{"formula": "bare (111)-oriented palladium surface", "case": "intact adsorbed EtOH, at a coverage of 0.95/nm²", "xc": "r²SCAN on r²SCAN+rVV10 geometries", "Φ (with adsorbate) [eV]": 4.56}
{"formula": "amorphous InGaZnO_x (In/Ga/Zn molar ratio 2/1/2)", "case": "O atom (neighbours Zn at 1.92 Å (which has 4 O), Zn at 2.00 Å (4 O), In at 2.09 Å (5 O), Zn at 2.50 Å (4 O); 3.13 Å from the defect) at interstitial H (charge -1; as H on metal; nearest metals Zn at 1.6 Å, Ga at 2.9 Å, In at 3.0 Å, Zn at 3.0 Å and In at 3.5 Å)", "xc": "HSE06 ΔSCF on r²SCAN geometries", "remark": "not checked against measurements; a learned potential made the glass; usually not the lowest form at this charge; without the cell's charged background, about 0.2 eV higher per unit of positive charge", "O 1s core-level binding energy shift relative to the O average in the defect-free film [eV]": -0.27}